| Formula | System | Method | Remark | Result |
|---|---|---|---|---|
| bare amorphous HfO2 surface | etch step Cl2(g) → Cl (on 1 Hf and 1 O) + Cl (on 1 Hf) (Cl2 breaking its Cl-Cl bond), 1.19 nm^2 surface supercell | rev-vdW-DF2//r2SCAN+rVV10 | not checked against measurements; one patch of a glass that a learned potential made | initial-state adsorption energy E_ads (negative values indicate binding) -0.72 eV; reaction energy referenced to the separated reactants -1.22 eV |
| clean W(110) | reaction SiMe(NMe2)3 → SiMe(NMe2)2* + NMe2* (SiMe(NMe2)3 = tris(dimethylamino)(methyl)silane), simulation cell cross-section 1.13 nm² | r2SCAN+rVV10 | - | Si–N separation at the saddle point for the bond that breaks 2.11 angstrom; lower limit on the imaginary-mode wavenumber at the TS 100 1/cm; ZPE correction to the transition-state energy, relative to the separated reactants -0.01 eV |
| β-Si3N4 | Al interstitial defect | r2SCAN meta-GGA | - | shortest Al–N separation, defect charge +3 2.26 angstrom; shortest Al–N separation, defect charge +2 2.15 angstrom; shortest Al–N separation, defect charge +1 1.74 angstrom; shortest Al–N separation, defect charge -3 1.84 angstrom; shortest Al–N separation, defect charge -4 1.84 angstrom; shortest Al–N separation, defect charge -5 1.88 angstrom |
| gas-phase ion-pair formation e⁻ + PH2(NMe2) → PH(NMe2)⁺ + H⁻ + e⁻ | - | ωB97M-V//ωB97X-D3(BJ) | not checked against measurements | 0 K thermochemical threshold energy 9.01 eV |
| the reaction Mo(PF2)2(PF3)* → Mo(PF2)(PF3)* + PF2* on Mo(110) | - | harmonic transition-state theory on rev-vdW-DF2 | this method missed its lab check on barriers; a ligand is bound by another atom than usual; further bonds break past the saddle | log10 of the forward rate constant in s⁻¹ at 200 °C 5.6; log10 of the forward rate constant in s⁻¹ at 300 °C 6.9; log10 of the forward rate constant in s⁻¹ at 400 °C 7.7 |
| ionizing electron–GeH(OH) collision producing GeH + OH⁺ + 2e in the gas phase | - | CCSD(T)//ωB97X-D3(BJ) | not checked against measurements | 0 K thermochemical threshold energy 17.22 eV |
| amorphous InGaZnO4 surface with an OH density of 6.9 nm⁻² | reaction O-H* + O-SiH(NMe2)2* → (O)2SiH(NMe2)* + HNMe2 (later ligand exchange; following O-H* + SiH(NMe2)3 → O-SiH(NMe2)2* + HNMe2; the grafted Si is bonded to one O of the surface), periodic surface cell, 1.16 nm² | RPBE//r2SCAN+rVV10 | not checked against measurements; may be largely strain; one patch of a glass that a learned potential made | energy of reaction to the separated products 0.50 eV; E_rxn, adsorbed final state, no desorption 0.56 eV; E_des of the gaseous product -0.07 eV |
| V_O in amorphous In-Ga-Zn-O (In:Ga:Zn = 4:1:1 at. ratio) | model 5 (174 atoms/cell) | HISS | a learned potential made the glass; not checked against measurements; corrected for the glass's own relaxation | trap depth below E_C of the (+2/0) level, with the energetically preferred site taken for each charge -0.14 eV |
| gaseous WHF4⁺ | singlet, cation of: tetrafluorohydridotungsten | ωB97X-D3(BJ) | - | zero-point vibrational energy 0.511 eV; lowest harmonic wavenumber ν̃_min 151 1/cm; highest vibrational frequency in the harmonic approximation 2181 1/cm |
| polar orthorhombic Hf0.5Zr0.5O2 (space group 29) with cation-site Cr at 18.8% and compensating O vacancies on 4.69% of the O sublattice | no applied stress, one SQS realization with cell contents Hf13Zr13Cr6O61 | HSE06 hybrid DFT | not checked against measurements | theoretical energy band gap (counting any defect levels) 3.87 eV |
| prereactive complex in the gas-phase abstraction reaction of Cl atoms with SiH3N(CH3)2 forming SiH3N(CH2)(CH3) and HCl | multiplicity: doublet | ωB97X-D3(BJ) | - | relative entropy at 298 K and 1 bar (vs. separated reactants) -121.0 J/(mol K); internuclear distance R(N–Cl) of the additional bond between the two reactant fragments 2.39 angstrom; order of the additional nitrogen-chlorine bond between the two reacting species from Mayer analysis 0.41; internuclear distance R(Si–Cl) of the additional bond between the two reactant fragments 2.95 angstrom; order of the additional silicon-chlorine bond between the two reacting species from Mayer analysis 0.14; net Hirshfeld charge on the first reactant moiety 0.26 e |
| rutile SnO2 | F–vacancy complex (F_O–V_Sn), charge-state-specific ground-state geometry | HSE06 hybrid DFT | the supercell may bias an open shell's anisotropy; not checked against measurements | strain derivative of the defect formation energy, dE_f/dε, for biaxial tension in the (001) plane, q = -2, E_F at the VBM -194 meV/%; strain derivative of the defect formation energy for uniaxial stress along [100] (tensile strain positive), charge state -2, E_F at the VBM, minimum over defect orientations -51 meV/%; maximum strain derivative of the defect formation energy over orientations, uniaxial tension along [100], charge state -2, Fermi level at the VBM -30 meV/% |
| the aqueous cleavage of the Si-Si bond of SiH2-SiH2 in the ring SiH2(SiH2)3 (a cluster model of amorphous silicon) by HF2⁻ | 3 further explicit waters, etchant at 1 mol/L, associative path | ωB97M-V/SMD//B3LYP-D4 | this method missed its lab check; no saddle was found, so a constrained structure stands in for it | electronic energy of the third transition state relative to the separated reactants (Si-F forms and 2 H transfers) -13.6 kJ/mol |
| gas-phase reaction SOCl2 → SOCl + Cl | - | ωB97M-V//PBE0-D3(BJ) | not checked against measurements | BDE at 298 K 213.4 kJ mol⁻¹; reaction Gibbs free energy at 298 K and 1 bar 173 kJ mol⁻¹; reaction Gibbs free energy at 500 K and 1 bar 145 kJ mol⁻¹; reaction Gibbs free energy at 700 K and 1 bar 118 kJ mol⁻¹ |
| clean Ru(0001) | reaction HfCl4 → HfCl3* + Cl* (dissociative adsorption), periodic surface cell, 1.01 nm² | r2SCAN+rVV10 | - | transition-state interatomic distance of the Hf–Cl bond broken in the reaction 2.77 angstrom; minimum possible magnitude of the imaginary frequency at the saddle point 45 1/cm |
| pristine (0001) facet of α-phase Al2O3 | surface O atom (bonded to 5 Al; 2.2 Å below the adsorbate-free surface's top heavy atom) beside the adsorbed product of the step Hf(NEtMe)4 → Hf(NEtMe)3* + NEtMe*, adsorbate coverage of 0.73 per nm² | r2SCAN ΔSCF on r2SCAN+rVV10 geometries | its lab check passed, but had no case like this; the product may have lower forms | O 1s core-level binding energy (CLBE, from the surface's pre-adsorption vacuum level, aligned to one measured peak) 535.50 eV; O 1s chemical shift referenced to the substrate's own O 1s line 0.16 eV; ΔBE_initial(O 1s) vs. substrate peak 0.25 eV; final-state component of the O 1s CLS (referenced to the substrate line) -0.09 eV |